## bare Cu(111) slab, N atom (bonded to C and W) of intact adsorbed W(NtBu)2(NMe2)2, areal coverage of 0.67 per square nanometer
r2SCAN ΔSCF on r2SCAN+rVV10 geometries results
remark: not checked against measurements
initial-state part of the N 1s shift (relative to N bonded to C and W in gaseous W(NtBu)2(NMe2)2, after adding the adsorbate-free surface's work function): 2.09 eV

## CdTe, F on the Te site, charge -1, C2v symmetry, local vibrational mode: the 2nd highest of 2
r²SCAN results
remark: may lie within the host's longitudinal optical band
harmonic frequency: 165 cm^-1
ω_harm (64-site cell, 1 k-point): 166 cm^-1

## Si–Si bond rupture on H₂O attack in aqueous medium (silicon represented by the cluster SiH(SiH3)2–SiH3), direct path (no adduct), 1 extra explicit water, pure water
r2SCAN-D4/SMD//B3LYP-D4 results
remark: this method missed its lab check; a structure keeps a stray imaginary mode
overall free-energy barrier ΔG‡ (25 °C, largest climb from the reactants or any earlier minimum): 159.2 kJ/mol
log10 of the pseudo-first-order Eyring rate constant per bond in s⁻¹ at 25 °C in pure water: -15.1

## fluorine ingress at the Ni/Si-terminated (010) face of NiSi, b < a < c, F coverage 1.7 nm⁻², from the lowest-energy adsorption site to the lowest-energy site at depth ≤ 2.15 Å
r2SCAN+rVV10 + harmonic transition-state theory on rescaled rev-vdW-DF2 geometries and vibrations results
remark: not checked against measurements; rough, as the saddle is mainly a motion of other atoms; the saddle leads to a state with a displaced host atom
log₁₀ k (T = 200 °C, k in s⁻¹): -31.0
log₁₀ k (T = 300 °C, k in s⁻¹): -23.4
log₁₀ k (T = 400 °C, k in s⁻¹): -18.1

## Ga-Zn-O in the amorphous phase (Ga:Zn at. ratio 1:1), O atom (bonded to 1 Ga and 2 Zn at 1.80 to 1.95 Å) (the 3rd highest in coupling of 3 such), quenched structure 6, no defects
HSE06 on r2SCAN geometries results
remark: such values missed their lab check; a learned potential made the glass
NQCC C_Q for ¹⁷O: 4.34 MHz

## HfZrO4 (P21), Pd on the Hf site, ordered structure, atoms exchanged with the bulk elements
HSE results
remark: a hybrid suits this metal reservoir poorly; not checked against measurements
defect formation energy E^f for a mid-gap Fermi level: 10.19 eV
most stable charge state with the Fermi level at midgap: -2 e
defect formation energy of the +2 charge state for EF at the valence band edge: 9.67 eV
defect formation energy of the +1 charge state for EF at the valence band edge: 10.36 eV
defect formation energy of the 0 charge state for EF at the valence band edge: 11.20 eV
defect formation energy of the -1 charge state for EF at the valence band edge: 13.18 eV

## regular Si-N bond near the interface of nitrided SiO2 on the polar faces of 4H-SiC, 1.6 Å into the amorphous SiO2 from interface 1, the Si face, (0001), of 4H-SiC against nitrided SiO2, total charge 0, reaction: Si-N + H2O → Si-OH + H-N
r²SCAN results
remark: one path at one site in one model; may include a change elsewhere in the stack; not checked against measurements
EIS − E(site⁰) − E(H2O, gas): -0.30 eV
relative energy of the transition state (zero: separated neutral site and H2O gas molecule): 1.03 eV
FS energy referenced to the separated reactants, neutral site and gas-phase H2O: 0.06 eV

## BH2 on Me-amd-precovered Ru(10-15) (2.4 Me-amd/nm²), 1.69 nm² cell, Me-amd: N,N'-dimethylacetamidinate
optB88-vdW//rev-vdW-DF2 results
remark: the same calculation in rev-vdW-DF2 missed its lab check on clean surfaces
ΔE_form (ref. BH3(g) and H2(g)): -2.13 eV

## interstitial O near the interface of HfO2 on Si(001), 0.7 Å into the Si from interface 1, the upper (001) face of Si against HfO2, bonded to 2 Si at charge 0, bonded to 1 Hf + 2 Si at charge -2, Fermi level at the VBM of Si, against O2 molecules
HSE results
remark: one site in one model; not checked against measurements
formation energy (q = 0): -4.00 eV
formation energy (q = -2): -1.01 eV

## the product complex of the gas-phase protolysis Ir(CH2CHCHCH2)Cp + N2H4 → Ir(CH2CHCHCH2)(NH2NH) + CpH, singlet
ωB97X-D3(BJ) results
H-C bond distance (bond that forms during the reaction): 1.10 Å
MBO of the H–C bond that forms in the reaction: 0.91

## clean (110) surface of W, reaction F* + SiMe3* → SiMe3F (ligand's removal by a reducing agent's fragment; following SiMe3F → SiMe3* + F*; the grafted Si is bonded to three W of the surface), slab model with a 1.13 nm² lateral cell
r2SCAN+rVV10 results
remark: not checked against measurements; other bonds change too
barrier for the back reaction of the adsorbed products: 0.68 eV

## anatase (TiO2), complex formed by Al on the Ti site and interstitial H, charge +1, spin 1/2, about Cs symmetry, nucleus: Ti with 6 O at 1.85 to 2.08 Å, 2.08 Å from the atom with the most spin
HSE results
remark: a lower, rearranged state exists
isotropic hyperfine parameter a for ⁴⁷Ti: 3.20 MHz
⁴⁷Ti anisotropic hyperfine coupling b (A∥ = a + 2b): -0.20 MHz
quadrupole coupling constant eQV_zz/h for titanium-47: 20.8 MHz
EFG asymmetry (Vxx − Vyy)/Vzz: 0.07
net unpaired spin inside the atomic Voronoi polyhedron: -0.022 electrons
local s-channel spin population (PAW-sphere projection): -0.001 electrons

## NiSi2 (Fm-3m), bound N–vacancy pair, with the vacancy on the Ni site,, N coordinated by 3 Si, vacancy formation energy included, N from NH3 releasing H2, removed Ni referenced to elemental Ni
r2SCAN+rVV10 on rescaled r2SCAN geometries results
remark: not checked against measurements
solution energy without ZPE correction: 3.70 eV
solution energy E_sol with r²SCAN ZPE: 3.29 eV

## amorphous In-Ga-Zn oxide (In:Ga:Zn = 1:1:2), metal with a share of the trapped electrons at an O vacancy (charge 0)
r2SCAN ΔSCF results
remark: not checked against measurements; a learned potential made the glass; some sites may ionize in a larger cell; some sites include a lasting rearrangement of the glass
site-averaged Zn 2p CLS (10 Zn sites, site BE minus mean Zn BE in the defect-free film): -0.13 eV
minimum Zn 2p core-level shift (CLS) across 10 Zn sites, referenced to the mean Zn binding energy in the defect-free film: -0.53 eV
maximum ΔEB(Zn 2p) over 10 Zn-occupied sites, referenced to the mean for Zn in the defect-free film: 0.28 eV
1σ spread of the Zn 2p core-level binding-energy shift over 10 sites where that atom is Zn: 0.27 eV

## In-Ga-O in the amorphous phase (In:Ga at. ratio 2:1), In atom (bonded to 5 O; 3.01 Å from the defect) at an O vacancy (charge 0; the missing O was bonded to 2 In and 1 Ga; nearest metals Ga at 1.7 Å, In at 1.9 Å, In at 2.4 Å, In at 3.0 Å and Ga at 3.1 Å)
LAK on r2SCAN geometries results
remark: such values missed their lab check, which had only other elements; a learned potential made the glass; the sign means little, as η is near 1
¹¹⁵In nuclear quadrupole coupling constant (C_Q): -209 MHz

## rutile SnO2 (P42/mnm), Hg on the Sn site, charge 0, spin 1, about D2h symmetry, nucleus: Sn with 6 O at 2.04 to 2.07 Å, 3.23 Å from the atom with the most spin, mean of 2 alike
HSE results
remark: the isotropic part lacks core polarization
Fermi contact term of the ¹¹⁹Sn hyperfine interaction: 129 MHz
anisotropic part (A∥ − a)/2 of the ¹¹⁹Sn hyperfine interaction: -1.40 MHz